Simulation summary

According to r2SCAN+rVV10, the ligand transfer F* + SiCl3(CH3) → Cl* + SiFCl2(CH3), which hands Cl to a top Al atom (originally bonded to 2 O and 2 F) on fluorine-passivated α-Al2O3(0001) with 10.2 fluorine atoms per nm² (1.37 nm² cell) (remark: the starting site has a lower form) has an equilibrium length of the newly formed Cl-Al bond in the optimized product structure of 2.06 angstrom.